Simulation summary

Sn₄Mn₆ScGe₂ (P6/mmm) | r2SCAN meta-GGA | logarithmic volume derivative of the magnetic moment: 1.02 | incompressibility K: 69.6 GPa